DFT results

[transition-state theory on HSE06-D3(BJ)//r2SCAN+rVV10] amorphous HfO2 with 6.7 OH per nm², (cyclopentadienyl)tris(dimethylamido)hafnium adsorbed on a full inhibitor layer of iodoethane (bound by EtI → C2H5* + I*; 1.7 per nm²), 1.19 nm² cell, gas at 10 Pa (remark: not checked against measurements; one patch of a glass that a learned potential made; with estimated vibrations): log₁₀ of the equilibrium fractional surface coverage of the undissociated molecule at 250 °C, reactions excluded = -4.9
[transition-state theory on rev-vdW-DF2//r2SCAN+rVV10] bare TiN(100) slab, WCl5 adsorbed on a full inhibitor layer of acetic acid (bound by AcOH → C2H3O2* + ½ H2; 5.6 per nm²), 1.78 nm² cell, gas at 10 Pa (remark: not checked against measurements; each molecule is taken to wait as the bound ion; the adsorbed precursor is ionized, so this holds only at about one per cell; with estimated vibrations): log₁₀ of the equilibrium fractional surface coverage of the undissociated molecule at 400 °C, reactions excluded = -5.8